According to DFT (r2SCAN), a vacancy in alpha-germanium (at the measured lattice, charge -4, atom: Ge with 4 Ge at 2.50 to 3.09 Å, 2.0 Å from the defect) has a Bader charge of Ge (ground state) of 0.07 e and a change in the Bader charge of Ge (from the perfect crystal) of 0.07 e.